When cubic VIrCoSn (space group F-43m) (cell parameters taken from MnIrCoSn) is calculated with r2SCAN meta-GGA, the electronic DOS in a window of about ±0.2 eV centered on the Fermi energy is 0.521 states/eV per atom, the average band velocity magnitude at E<sub>F</sub> is 2.201 10⁵ m/s, the spin polarization P close to the Fermi level is 99.98 % and the largest local spin magnetic moment μ<sub>spin</sub> is 1.552 μB.